First-principles data

| Formula | System | Theory | Si-Sn distance (bond to the leaving group) [Å] | Si-F distance (new bond) [Å] | Angle between the new bond and the bond to the leaving group [degrees] |
|---|---|---|---|---|---|
| the first intermediate in the aqueous cleavage of the Si-Sn bond of SiH2(OH)-SnH3 (a cluster model of SiGeSn) by F⁻ | 3 further explicit waters, etchant at 1 mol/L, associative path; at this point: adduct | B3LYP-D4/C-PCM | 2.606 | 1.841 | 86 |